DFT results

Si at the Σ5 (001) twist grain boundary in fcc Rh, one solute atom per 0.72 nm² by r²SCAN (remark: this method missed its lab check) => solute segregation energy to the lowest-energy site from a substitutional site in bulk Rh (negative if bound) -0.56 eV
Cl at the coincidence interface of Rh(111) with N-terminated WC-type TaN(0001), one solute atom per 1.00 nm², matched at 16:13 surface cells, rotated by 13.9°, TaN strained by 1.5% and 1.5% by r²SCAN (remark: not checked against measurements; an idealized interface, with no sites tried inside the TaN) => solute segregation energy to the lowest-energy site from a substitutional site in bulk Rh (negative if bound) -1.62 eV